Cr on Ti's site in anatase TiO2 [I41/amd] (charge +1, spin 1/2, about Cs symmetry, nucleus: Ti with 6 O at 1.87 to 2.02 Å, 3.0 Å from the atom with the most spin, mean of 2 alike) was studied in r2SCAN on HSE06 geometries (remark: hardly checked against measurements for such a metal; in a test radical the isotropic part was over 25% off the all-electron value), where its isotropic HFCC of titanium-47 equals -8.19 MHz and its dipolar hyperfine constant T for ⁴⁷Ti (A∥ = a_iso + 2T) equals -0.59 MHz.